With r²SCAN+rVV10, we obtain for monoclinic NaS8Sn4 (C2/m) a theoretical density of 3.92 g/cm^3, an energy above the lowest-energy combination of other phases of 36 meV per atom, an atomization energy per atom of 3.66 eV per atom and a density of states at the Fermi level of 0.24 per eV per atom.
Calculations on cubic Cu6ILuO8 (Fm-3m) with r²SCAN+U yield a theoretical density of 6.86 g/cm^3, an energy above the lowest-energy combination of other phases of 16 meV per atom and a density of states at the Fermi level of 0.23 per eV per atom.
With r²SCAN+rVV10, we obtain for orthorhombic Ag2GeSe4Sr (I222) a theoretical density of 5.72 g/cm^3, an energy above the lowest-energy combination of other phases of -7 meV per atom and an atomization energy per atom of 3.68 eV per atom.
Calculations on hexagonal AlSe (P6_3/mmc) with rev-vdW-DF2 yield a theoretical density of 3.51 g/cm^3 and an energy above the lowest-energy combination of other phases of -5 meV per atom.
With r2SCAN, we obtain for monoclinic AgInTe3Zn (Cm) a theoretical density of 5.77 g/cm^3, an energy above the lowest-energy combination of other phases of 15 meV per atom and an atomization energy per atom of 2.68 eV per atom.
Calculations on orthorhombic Ga2Ge2S5 (Pna2_1) with r2SCAN yield a theoretical density of 3.59 g/cm^3, an energy above the lowest-energy combination of other phases of 23 meV per atom and an atomization energy per atom of 3.70 eV per atom.
Calculations on cubic MgSi23 (Pm-3n) with r2SCAN yield a theoretical density of 2.10 g/cm^3, an energy above the lowest-energy combination of other phases of 128 meV per atom, an atomization energy per atom of 4.43 eV per atom and a density of states at the Fermi level of 0.06 per eV per atom.
Calculations on trigonal Ba5Cr5O14 (P-3m1) with r²SCAN+U yield a theoretical density of 5.71 g/cm^3 and an energy above the lowest-energy combination of other phases of -1 meV per atom.
With r²SCAN+U, we obtain for double perovskite CrFeLa2O6 (P2_1/c) a theoretical density of 6.65 g/cm^3 and an energy above the lowest-energy combination of other phases of 9 meV per atom.
Calculations on trigonal CaO6PtTe (P312) with r2SCAN yield a theoretical density of 6.47 g/cm^3, an energy above the lowest-energy combination of other phases of -53 meV per atom and an atomization energy per atom of 4.58 eV per atom.
With r2SCAN, we obtain for monoclinic AlInTe3 (Cc) a theoretical density of 4.99 g/cm^3, an energy above the lowest-energy combination of other phases of 6 meV per atom and an atomization energy per atom of 3.06 eV per atom.
Calculations on tetragonal Bi4La2Zn (P-4m2) with r2SCAN yield a theoretical density of 9.03 g/cm^3, an energy above the lowest-energy combination of other phases of -6 meV per atom, an atomization energy per atom of 3.40 eV per atom and a density of states at the Fermi level of 0.31 per eV per atom.